DFT results

* TiMoPt₂Ni₂ (010) surface (Cm), 6.8 Å film: PBEsol surface energy 2.71 J/m2